Computed values

Within DFT-r2SCAN, an O atom (bonded to 1 In, 1 Ga and 1 Zn; 2.76 Å from the defect) at an O vacancy holding one H (charge +1; as H on metal; the missing O was bonded to 1 In, 1 Ga and 1 Zn; nearest metals Ga at 1.6 Å, Zn at 2.1 Å, In at 2.5 Å, Zn at 3.0 Å and In at 3.6 Å) in underdense amorphous InGaZnO4 of density 5.24 g/cm³ (remark: not checked against measurements; a learned potential made the glass; without the cell's charged background, about 0.2 eV higher per unit of positive charge; with the core hole its sign may differ) is found to have an initial-state O 1s core-level binding energy shift relative to the O average in the defect-free film of -0.05 eV and an initial-state ΔBE(O 1s) vs. the same atom without the defect of 0.12 eV.
Within DFT-r2SCAN, an O atom (bonded to 3 In and 1 Zn; 3.64 Å from the defect) at an O vacancy (charge +2; the missing O was bonded to 4 In; nearest metals In at 2.1 Å, In at 2.2 Å, In at 2.3 Å, In at 2.3 Å and In at 3.4 Å) in indium zinc oxide (amorphous, 5 In per 1 Zn) (remark: not checked against measurements; a learned potential made the glass; includes a lasting rearrangement of the glass; without the cell's charged background, about 0.2 eV higher per unit of positive charge; with the core hole its sign may differ) is found to have an initial-state O 1s core-level binding energy shift relative to the O average in the defect-free film of -0.19 eV and an initial-state ΔBE(O 1s) vs. the same atom without the defect of 0.03 eV.
An O atom (bonded to 2 In and 1 Zn; 3.33 Å from the defect) at an O vacancy (charge 0; the missing O was bonded to 4 In; nearest metals In at 1.9 Å, In at 2.2 Å, In at 2.6 Å, In at 2.7 Å and Zn at 3.2 Å) in a-InGaZnO (In:Ga:Zn = 2:1:1) was studied in DFT-r2SCAN (remark: not checked against measurements; a learned potential made the glass; with the core hole its sign may differ), where its initial-state O 1s core-level binding energy shift relative to the O average in the defect-free film equals -0.48 eV and its initial-state ΔBE(O 1s) vs. the same atom without the defect equals 0.07 eV.
An O atom (bonded to 4 Zn; 3.22 Å from the defect) at an O vacancy holding one H (charge +1; as H on metal; the missing O was bonded to 1 Ga and 2 Zn; nearest metals Ga at 1.9 Å, Zn at 2.0 Å, Zn at 2.6 Å, Zn at 2.8 Å and Zn at 2.9 Å) in amorphous Ga-Zn oxide (Ga:Zn = 1:5) was studied in DFT-r2SCAN (remark: not checked against measurements; a learned potential made the glass; includes a lasting rearrangement of the glass; without the cell's charged background, about 0.2 eV higher per unit of positive charge; with the core hole its sign may differ), where its initial-state O 1s core-level binding energy shift relative to the O average in the defect-free film equals -0.17 eV and its initial-state ΔBE(O 1s) vs. the same atom without the defect equals 0.21 eV.
Within DFT-r2SCAN, an O atom (bonded to 2 Ga and 1 Zn; 3.06 Å from the defect) at interstitial H (charge -1; as a hydroxyl; nearest metals Zn at 2.2 Å, In at 2.5 Å, In at 2.6 Å, Ga at 2.7 Å and Zn at 2.7 Å) in a-InGaZnO (In:Ga:Zn = 2:2:1) (remark: not checked against measurements; a learned potential made the glass; metals trap two of the electrons, and in HSE06 such forms are almost never as stable as charge +1; includes a lasting rearrangement of the glass; without the cell's charged background, about 0.2 eV higher per unit of positive charge; with the core hole its sign may differ) is found to have an initial-state O 1s core-level binding energy shift relative to the O average in the defect-free film of -0.06 eV and an initial-state ΔBE(O 1s) vs. the same atom without the defect of 0.11 eV.
An O atom (bonded to 2 In and 2 Ga; 3.39 Å from the defect) at an O vacancy holding one H (charge +1; as H on metal; the missing O was bonded to 1 In and 2 Ga; nearest metals Ga at 2.1 Å, In at 2.3 Å, Ga at 2.7 Å, Ga at 3.3 Å and In at 3.5 Å) in indium gallium oxide (amorphous, 3 In per 1 Ga) was studied in DFT-r2SCAN (remark: not checked against measurements; a learned potential made the glass; without the cell's charged background, about 0.2 eV higher per unit of positive charge; with the core hole its sign may differ), where its initial-state O 1s core-level binding energy shift relative to the O average in the defect-free film equals 0.81 eV and its initial-state ΔBE(O 1s) vs. the same atom without the defect equals 0.15 eV.